Simulation summary

According to PBEsol+D3(BJ), barium lead tin oxide (BaPbSn$_{2}$O$_{6}$) in P4/mmm (remark: doubtful: it includes the strain energy of another functional's geometry) has a formation energy per atom of -2.00 eV per atom.
According to LDA, indium gallium phosphide (In$_{3}$GaP$_{4}$) in R3m (under uniaxial strain of +3% in the [0001] direction) has a harmonic average of the effective mass of holes over crystal directions of 0.101 m₀.
At the RPBE level, B2 CoFe in Pm-3m (-3% uniaxial strain along [110]) shows an electronic density of states near the Fermi level (within about 0.2 eV) of 0.610 states/eV per atom, a Fermi velocity averaged over the Fermi surface of 3.881 10⁵ m/s, a spin polarisation near the Fermi level of -51.29 %, a largest local spin magnetic moment μ$_{spin}$ of 2.871 μ_B, an E(ε) − E(0) of 8.451 meV/atom and a stress along the uniaxial loading direction (positive for tension) of -7.480 GPa. As measured, unstrained Fe0.5Co0.5 (B2, Pm-3m) has an ordered moment of 3 μB (for Fe, ordered alloy, approximate value, polarised neutron diffraction).
According to GLLB-SC, MgHg$_{3}$S$_{3}$Se in Pm has a conduction-band effective mass of 0.08 m₀.